Calculated properties

With r2SCAN+U, we obtain for Cu₅O₂(AsO₄)₂ (P-1, triclinic) a ρ of 5.13 g cm⁻³ and a decomposition energy ΔEd (compound minus competing phases) of 14 meV per atom.
With r2SCAN+U, we obtain for KGdCuO₃ (Immm, orthorhombic) a ρ of 5.80 g cm⁻³ and a decomposition energy ΔEd (compound minus competing phases) of 125 meV per atom.
Calculations on VS (P63/mmc) with r2SCAN meta-GGA yield a ρ of 4.40 g cm⁻³, a decomposition energy ΔEd (compound minus competing phases) of -95 meV per atom and an atomization energy per atom of 5.13 eV per atom. When VS (P63/mmc) is measured, the density is 4.89 g/cm³ (hexagonal, theoretical density).
Calculations on FeCo₄Al (P3m1, trigonal) with r2SCAN meta-GGA yield a ρ of 7.77 g cm⁻³, a decomposition energy ΔEd (compound minus competing phases) of 34 meV per atom, an atomization energy per atom of 4.74 eV per atom and a density of states at the Fermi level of 0.63 per eV per atom.
Calculations on stannite CuZn₂GaSe₄ (I-42m, tetragonal) with r2SCAN+rVV10 yield a ρ of 5.47 g cm⁻³, a decomposition energy ΔEd (compound minus competing phases) of 4 meV per atom and an atomization energy per atom of 3.35 eV per atom.
Calculations on NbRhSb (Pnma, orthorhombic) with r2SCAN meta-GGA yield a ρ of 9.87 g cm⁻³, a decomposition energy ΔEd (compound minus competing phases) of 221 meV per atom, an atomization energy per atom of 5.19 eV per atom and a density of states at the Fermi level of 0.30 per eV per atom.
Calculations on AgPS (Pnma, orthorhombic) with r2SCAN meta-GGA yield a ρ of 4.55 g cm⁻³, a decomposition energy ΔEd (compound minus competing phases) of 35 meV per atom and an atomization energy per atom of 3.23 eV per atom.
Calculations on NaLi₂Bi (Fm-3m, cubic) with r2SCAN+rVV10 yield a ρ of 4.91 g cm⁻³, a decomposition energy ΔEd (compound minus competing phases) of -17 meV per atom and an atomization energy per atom of 2.33 eV per atom.